[optB88-vdW//rev-vdW-DF2] reaction CH₂CHCCH* + O* → CHCHCCH* + OH* on the Ru(101̄5) surface (remark: not checked against measurements): energy change of the surface reaction, each species adsorbed on its own = 0.27 eV
[HSE06-D3(BJ)//r2SCAN+rVV10] hydroxylated monoclinic ZrO2(-111), with 4.5 bridging OH per nm², reaction O-[C4H12NSi]* + Hf(NMe2)4 → O-Hf(NMe2)3* + [C4H12NSi]NMe2* (Hf(NMe2)4 = tetrakis(dimethylamido)hafnium) at a full inhibitor layer of bis(dimethylamino)dimethylsilane (bound by SiMe2(NMe2)2 + H* → SiC4H12N* + C2H7N; 2.3 per nm²), less one molecule per cell,, 1.33 nm² cell (remark: not checked against measurements): final-state energy with products adsorbed, relative to reactants at infinite separation = 0.34 eV
[optB88-vdW//rev-vdW-DF2] elementary step CH₄* + * → CH₃* + H* on tetragonal WSi₂(112) with Si termination (remark: not checked against measurements): energy change of the surface reaction, each species adsorbed on its own = -0.86 eV
[RPBE//rev-vdW-DF2] CHNCH* → HCN* + CH* on Al/Ir-terminated IrAl(110) (remark: not checked against measurements): energy change of the surface reaction, each species adsorbed on its own = 0.64 eV
[PBE0-D3(BJ) on r2SCAN+rVV10 geometries] OSG network (SiCOH) of composition Si₂₂C₂₂O₃₃H₆₆ with as many CH3 groups as silicon atoms, reaction Si-O + H2 → Si-H + H-O of one molecule with one Si-O bond, for one representative 1.63 Å Si–O bond, attacked Si coordinated by 3 O and 1 C, leaving O by 2 Si, Si–O–Si angle 148° (remark: the same calculation in r2SCAN+rVV10 missed its lab check on reaction energies; the glass is a bond-switching model): energy change on reaction, starting from the free gas and the gas-free glass (negative when favoured) = 1.19 eV
[r2SCAN on r2SCAN+rVV10 geometries] amorphous Si3N4, reaction Si-N + H2S → Si-SH + H-N of one molecule with one Si-N bond, at one 1.78 Å bond picked for a low transition state, with the attacked Si bonded to 4 N, and the leaving N to 3 Si at angles of 116° and 125° to the bond (remark: the same calculation in r2SCAN+rVV10 missed its lab check on reaction energies; a learned potential made the glass; other bonds change too; the molecule splits at another bond first; the attacked bond doesn't fully break): energy change on reaction, starting from the free gas and the gas-free glass (negative when favoured) = 2.90 eV
[RPBE//rev-vdW-DF2] SiI₃CH₂CHCH₂ dissociation into CH₂CHCH₂ and SiI₃ on the Si-terminated (011) surface of PtSi (lattice axes b < a < c) (remark: not checked against measurements; a pose with a barely broken bond is lower): energy change of the surface reaction, each species adsorbed on its own = -0.59 eV
[RPBE//rev-vdW-DF2] reaction TiCpCl3* + Al* → TiCpCl2* + AlCl* on Al-terminated Al3Ti(110) (remark: this method puts whole depositions too far uphill): energy change of the surface reaction, each species adsorbed on its own = -0.77 eV
[r2SCAN+rVV10//rev-vdW-DF2] detachment of OH from surface-bound W(OH), with both OH and W staying adsorbed, on W(110) (remark: this method puts whole depositions too far uphill): energy change of the surface reaction, each species adsorbed on its own = 0.10 eV
[r2SCAN+rVV10//rev-vdW-DF2] formation of BH₂* and hfac* from BH₂OC(CF₃)(CHC(CF₃)(O))* on the (111) facet of Ir, hfac: hexafluoroacetylacetonate (remark: not checked against measurements; a bond is so stretched that an adsorbate may be little more than its pieces): energy change of the surface reaction, each species adsorbed on its own = -0.06 eV
[optB88-vdW//r2SCAN+rVV10] amorphous WO₃ with an OH density of 4.1 nm⁻², as a model of native W oxide, reaction O-H* + butanal → O-(butanal·H)*, A = 1.46 nm² per cell (remark: not checked against measurements; one patch of a glass that a learned potential made): final-state energy with products adsorbed, relative to reactants at infinite separation = -0.77 eV
[optB88-vdW//rev-vdW-DF2] the reaction Rh(acac)(cod)* → Rh(cod)* + acac* on Rh(111), acac: acetylacetonate, cod: 1,5-cyclooctadiene (remark: this method puts whole depositions too far uphill): energy change of the surface reaction, each species adsorbed on its own = 0.04 eV
[rev-vdW-DF2] splitting of adsorbed CO into adsorbed carbon and oxygen atoms on the molybdenum (110) surface already carrying 8.9 carbon atoms per square nanometer, in-plane cell area 1.12 nm² (remark: not checked against measurements; the surface itself rearranges; the layer rearranges into a higher form than its reference, and a lower one may exist; the layer has a lower arrangement that the search missed; may include a further rebuilding of the surface): energy change of the surface reaction, each species adsorbed on its own = -1.65 eV
[r2SCAN+rVV10] a-SiO₂ (1 OH per 6 Si, Si₃₆O₇₅H₆ supercell), reaction Si-O + NH3 → Si-NH2 + H-O of one molecule with one Si-O bond, lowest identified by screening such bonds (remark: this method missed its lab check on reaction energies; the glass is a bond-switching model): energy change on reaction, starting from the free gas and the gas-free glass (negative when favoured) = -0.39 eV
[RPBE//rev-vdW-DF2] SiFN(CH₃)₂(ads) → SiN(CH₃)₂(ads) + F(ads) on CoSi(100) with mixed Co/Si termination (remark: not checked against measurements): energy change of the surface reaction, each species adsorbed on its own = 0.56 eV
[r2SCAN+rVV10] SiO₂ (amorphous, dried, strained exposed Si, 1.4 free OH/nm²), reaction AsH3 → AsH2* + H* (opening one of the surface's Si-O bonds), A = 1.45 nm² per cell (remark: not checked against measurements; one patch of a glass that a learned potential made; the slab has a lower form): final-state energy with products adsorbed, relative to reactants at infinite separation = -0.61 eV
[r2SCAN+rVV10] amorphous TiO₂ with 4.1 OH/nm², reaction O-H* + MoOCl4 → O-MoOCl3* + HCl, A = 1.46 nm² per cell (remark: not checked against measurements; one patch of a glass that a learned potential made): final-state energy with products adsorbed, relative to reactants at infinite separation = -1.31 eV, reaction energy from the separated reactants to the separated products = -0.86 eV, ΔE_des (gaseous product) = 0.45 eV
[rev-vdW-DF2//r2SCAN+rVV10] amorphous InGaZnO₄ with 6.9 OH/nm², reaction O-H* + Hf(NMe2)4 → O-Hf(NMe2)3* + HNMe2 (Hf(NMe2)4 = tetrakis(dimethylamido)hafnium) at a full inhibitor layer of butanethiol (bound by BuSH + OH* → C4H9S* + H2O; 5.2 per nm²), less one molecule per cell,, A = 1.16 nm² per cell (remark: not checked against measurements; a surface atom is drawn up, over an unknown barrier; one patch of a glass that a learned potential made; the slab has a lower form): final-state energy with products adsorbed, relative to reactants at infinite separation = 0.33 eV, reaction energy from the separated reactants to the separated products = 0.04 eV
[PBE0-D3(BJ) on r2SCAN+rVV10 geometries] Si₂N₂O in the amorphous state, reaction Si-N + HF → Si-F + H-N of one molecule with one Si-N bond, lowest identified by screening such bonds (remark: the same calculation in r2SCAN+rVV10 missed its lab check on reaction energies; a learned potential made the glass; the attacked bond doesn't fully break): energy change on reaction, starting from the free gas and the gas-free glass (negative when favoured) = -1.40 eV
[RPBE//rev-vdW-DF2] CH₃N(ads) → CH₂N(ads) + H(ads) on CoAl(110) with mixed Al/Co termination (remark: not checked against measurements): energy change of the surface reaction, each species adsorbed on its own = -0.30 eV
[r2SCAN+rVV10//rev-vdW-DF2] CH₃N(ads) → CH₃(ads) + N(ads) on Ti₅Si₃(0001) with mixed Si/Ti termination (remark: not checked against measurements; run without spin, with rev-vdW-DF2's change with spin added; the program warned about an electronic state): energy change of the surface reaction, each species adsorbed on its own = -1.44 eV
[rev-vdW-DF2//r2SCAN+rVV10] (0001) surface of rhenium carrying 1.0 F per nm² on the terrace, etch step *ReO3 + *F → ReO3F(g) (the Re is an adatom, and takes F from the terrace), surface area of 1.05 nm² per cell (remark: not checked against measurements; a structure isn't fully relaxed): energy change to the adsorbed product in its lowest-energy binding mode found = 0.27 eV, desorption energy of the gaseous product from its lowest adsorbed form found = 2.34 eV
[r2SCAN+rVV10] clean Cu(111) surface, reaction [C5H7O2]* + HfCp(NMe2)3 → NMe2* + [C5H7O2]Hf(C5H5)(NMe2)2* (HfCp(NMe2)3 = (cyclopentadienyl)tris(dimethylamido)hafnium) at a full inhibitor layer of acetylacetone (enol) (bound by Hacac → C5H7O2* + ½ H2; 2.7 per nm²), less one molecule per cell,, A = 1.48 nm² per cell (remark: not checked against measurements; a product has no bond to the surface, and might desorb): final-state energy with products adsorbed, relative to reactants at infinite separation = -1.59 eV
[r2SCAN+rVV10] organosilicate glass (SiCOH) with one methyl group to three Si (modelled as Si30C10O55H30), reaction Si-O + NH3 → Si-NH2 + H-O of one molecule with one Si-O bond, at one 1.63 Å bond picked for a low transition state, with the attacked Si bonded to 4 O, and the leaving O to 2 Si at an angle of 126° to the bond (remark: this method missed its lab check on reaction energies; the glass is a bond-switching model): energy change on reaction, starting from the free gas and the gas-free glass (negative when favoured) = 0.23 eV
[r2SCAN+rVV10] hydroxylated HfO₂ (monoclinic) (001), 7.6 bridging OH/nm^2, reaction O-H* + O-Hf(NEtMe)3* → (O)2Hf(NEtMe)2* + HNEtMe (later ligand exchange; following O-H* + Hf(NEtMe)4 → O-Hf(NEtMe)3* + HNEtMe; the grafted Hf is bonded to two O and one OH of the surface), A = 1.06 nm² per surface cell (remark: not checked against measurements): overall reaction energy, products separated = 0.51 eV, reaction energy to separated products at the most favorable site found = 0.43 eV, energy of reaction to the adsorbed products (desorption not included) = -0.76 eV, desorption energy of the volatile product = 1.27 eV
[optB88-vdW//r2SCAN+rVV10] Ge(100)-(2×1), with one H on each dimer atom, reaction Ge2H6 → GeH2(GeH3)* + H*, 1.28 nm² cell (remark: not checked against measurements): final-state energy with products adsorbed, relative to reactants at infinite separation = -0.52 eV
[rev-vdW-DF2//r2SCAN+rVV10] amorphous Al₂O₃ with 7.2 OH/nm², reaction [C2H3O2]* + MoF6 → F* + [C2H3O2]MoF5* at a full inhibitor layer of acetic acid (bound by AcOH + OH* → C2H3O2* + H2O; 5.4 per nm²), A = 1.11 nm² per cell (remark: not checked against measurements; one patch of a glass that a learned potential made; other bonds change too; the reference layer relaxed to a lower form; the slab has a lower form): final-state energy with products adsorbed, relative to reactants at infinite separation = 1.41 eV
[rev-vdW-DF2] CH₃CHC* → CH₂CHC* + H* on the Si-terminated TaSi₂(101̄2) surface (remark: not checked against measurements; the surface itself rearranges): energy change of the surface reaction, each species adsorbed on its own = -0.03 eV
[rev-vdW-DF2] the reaction H2O* + Cl* → HCl* + OH* on Ru/Si-terminated CsCl-type RuSi(110) (remark: not checked against measurements): energy change of the surface reaction, each species adsorbed on its own = 0.55 eV
[optB88-vdW//rev-vdW-DF2] reaction Cu(cod)* → Cu* + cod* on Al-terminated θ-CuAl2(001), cod: 1,5-cyclooctadiene (remark: this method puts whole depositions too far uphill; the surface itself rearranges): energy change of the surface reaction, each species adsorbed on its own = 0.04 eV
[RPBE//rev-vdW-DF2] Mo(NH₂)I₂* → MoI₂* + NH₂* on the Mo/N-terminated β-Mo₂N(001) surface (remark: this method puts whole depositions too far uphill; the program warned about an electronic state): energy change of the surface reaction, each species adsorbed on its own = 0.28 eV
[rev-vdW-DF2] dissociation of adsorbed SiH₂F into SiHF* and H* on Si-terminated C54 TiSi₂(111) (remark: not checked against measurements): energy change of the surface reaction, each species adsorbed on its own = -0.30 eV